Calculated properties

We ran MACE-MPA-0 (machine-learned potential) on CaRuCoSi2 (I-4m2) (remark: without LO-TO splitting) and found that its top zone-centre optical mode is 360 cm⁻¹.
When Ti2N2S (I4/mmm) is calculated with SG4, the cell volume per atom is 16.4 Å3/atom.
We ran r2SCAN on SrMg2P2 (P-3m1) ([0001] axis strained uniaxially by +0.8%) and found that its E(ε) − E(0) is 0.431 meV/atom and its uniaxial normal stress (compression negative) is 0.796 GPa.
When PtPd (I4_1/amd) is calculated with AM05, the cell volume per atom is 14.6 Å3/atom.
When AgCuIn4 (P4/mmm) is calculated with r2SCAN, the density is 7.787 g cm⁻³, the average distance from each atom to its closest neighbor is 2.759 Å, the cell parameter a is 4.513 Å, the lattice parameter c is 6.604 Å and the average distance from the In site to its 9 nearest neighbors is 3.007 Å.
We ran r2SCAN on CoIr3Sb4S4 (R3) and found that its reciprocal of the direction-averaged inverse hole effective mass is 0.493 m_0.
We ran r²SCAN+SOC on Au3Zn (P4/mmm) and found that its ΔEf is -0.12 eV per atom.
When ZrVSn (I4/mmm) is calculated with PBEsol, the lowest zone-center optical phonon frequency (negative if imaginary) is 94.53 cm⁻¹.
We ran PBEsol on ordered In0.75Ga0.25As0.75Sb0.25 (Pm) ([001] axis strained uniaxially by -0.75%) and found that its E(ε) − E(0) is 0.365 meV/atom and its uniaxial normal stress (compression negative) is -0.548 GPa.
We ran PET-OMAD-S (machine-learned potential) on Li (Im-3m) ([001] axis strained uniaxially by -2.4%) and found that its E(ε) − E(0) is -0.004 meV/atom and its uniaxial normal stress (compression negative) is -0.033 GPa.
We ran PBEsol on Hf5In (P4/mmm) and found that its ΔEf is -0.02 eV per atom.
When KTaO3 (Pm-3m) (+3.6% shear strain between [001] and [110]) is calculated with DD-RSH-CAM, the computed band gap Eg is 4.52 eV. When unstrained KTaO3 (perovskite, Pm-3m) is measured, the band gap is 3.5 eV.